Crystal	Symmetry	Functional	Remark	Average distance from the Cu site to its 12 nearest neighbors [angstrom]
Cu5Sn	#5	PBEsol	-	2.635
Cu2Al5	#12	r2SCAN	-	2.737
CuSn	P2/m	PBEsol	-	3.008
Hg2Cu3	C2/m	PBEsol	-	2.767
TiTaCu2	P2/m	r2SCAN	-	2.751
Cu2AgAu	#10	r2SCAN	-	2.751
VCu4	#12	PBEsol	not the ground state	2.554
PdCu	C2/m	r2SCAN	-	2.655